| Formula | Symmetry | lab value | Theory | Result |
|---|---|---|---|---|
| monoclinic Cs₃LaF₆ | P2₁/c | - | DFT-PBE | density 4.07 g/cm³; cohesive energy 4.62 eV/atom |
| Ti(SeO3)2 | P-3 | - | r2SCAN+rVV10 | density 4.01 g/cm³; energy above competing phases 46 meV/atom; cohesive energy 4.68 eV/atom |
| orthorhombic Pd₂CdAs | Cmcm | - | DFT-r2SCAN | density 9.60 g/cm³; cohesive energy 3.37 eV/atom; states at Fermi level 0.45 per eV per atom |
| orthorhombic Hf₃Ru₂Ge₃ | Cmcm | - | DFT-PBE | density 11.38 g/cm³; cohesive energy 6.11 eV/atom; states at Fermi level 0.56 per eV per atom |
| orthorhombic K₅Na₃Pt₄As₈ | Pmm2 | - | r2SCAN+rVV10 | density 5.42 g/cm³; energy above competing phases 39 meV/atom; cohesive energy 3.41 eV/atom |
| monoclinic Fe₃OCl₅ | Cm | - | r2SCAN+rVV10 | density 3.36 g/cm³; energy above competing phases 55 meV/atom; cohesive energy 3.89 eV/atom; states at Fermi level 1.56 per eV per atom |
| tetragonal LaRu₄AlGe₃ | I4mm | - | DFT-r2SCAN | density 8.91 g/cm³; energy above competing phases 52 meV/atom; cohesive energy 5.51 eV/atom; states at Fermi level 0.56 per eV per atom |
| tetragonal KCaOs₄P₄ | P4/mmm | - | r2SCAN+rVV10 | density 8.91 g/cm³; cohesive energy 5.76 eV/atom; states at Fermi level 0.257 per eV per atom |
| Na2NiS2 | Cmc21 | - | r2SCAN+rVV10 | density 3.06 g/cm³; energy above competing phases 1 meV/atom; cohesive energy 3.63 eV/atom |
| tetragonal ThZr₂H₇ | I4₁md | - | DFT-r2SCAN | density 7.26 g/cm³; energy above competing phases 37 meV/atom; cohesive energy 3.93 eV/atom; states at Fermi level 0.27 per eV per atom |
| monoclinic AgFe₂O₄ | P2/m | - | DFT-r2SCAN | density 5.23 g/cm³; cohesive energy 4.50 eV/atom |
| hexagonal HfTiAl | P6₃/mmc | - | DFT-r2SCAN | density 7.65 g/cm³; energy above competing phases 77 meV/atom; cohesive energy 5.17 eV/atom; states at Fermi level 1.04 per eV per atom |
| triclinic K₅As₂O₄(N₃)₃ | P1 | - | r2SCAN+rVV10 | density 2.57 g/cm³; energy above competing phases 139 meV/atom; cohesive energy 4.02 eV/atom |
| Zr2Pd3GaSb | R3m | - | DFT-r2SCAN | density 8.76 g/cm³; energy above competing phases 113 meV/atom; cohesive energy 4.87 eV/atom; states at Fermi level 0.21 per eV per atom |
| C6H2O2Cl2 | P21/c | - | r2SCAN+D4 | density 1.88 g/cm³; energy above competing phases 332 meV/atom |
| tetragonal CsGa₃ | I4̄m2 | - | DFT-PBE | density 5.21 g/cm³; energy above competing phases -28 meV/atom; cohesive energy 2.31 eV/atom; states at Fermi level 0.01 per eV per atom |
| monoclinic Gd(OH)₂Cl | P2₁/m | - | DFT-PBE | density 4.94 g/cm³; energy above competing phases -11 meV/atom; cohesive energy 4.72 eV/atom |
| Bi2TeS | P3m1 | Bi2TeS (ingodite, P-3m1): density 7.98 g/cm³ (from X-ray cell) | DFT-PBE | density 7.29 g/cm³; energy above competing phases 16 meV/atom; cohesive energy 2.88 eV/atom; states at Fermi level 0.06 per eV per atom |
| MgAl₂O₄ spinel | Fd3̄m | density 3.57 g/cm³, cohesive energy 6.101 eV per atom | r2SCAN+rVV10 | density 3.60 g/cm³; energy above competing phases -33 meV/atom; cohesive energy 6.26 eV/atom |
| Cs2KInP2 | Ibam | - | DFT-r2SCAN | density 3.83 g/cm³; energy above competing phases -34 meV/atom; cohesive energy 2.46 eV/atom |
| tetragonal Hf₂Pd₂Zn | P4/mbm | - | DFT-PBE | density 11.42 g/cm³; energy above competing phases 56 meV/atom; cohesive energy 4.79 eV/atom; states at Fermi level 0.79 per eV per atom |
| Cs2PtH4 | P42/mnm | - | DFT-r2SCAN | density 4.58 g/cm³; energy above competing phases -37 meV/atom; cohesive energy 2.83 eV/atom |
| tetragonal TaF₅ | I4/mmm | TaF5 (monoclinic, C2/m): density 5 g/cm³ (298 K) | r2SCAN+rVV10 | density 5.16 g/cm³; cohesive energy 5.51 eV/atom |
| orthorhombic CsU₂Se₆ | Immm | - | DFT-r2SCAN | density 6.68 g/cm³; energy above competing phases -11 meV/atom; cohesive energy 4.38 eV/atom; states at Fermi level 0.13 per eV per atom |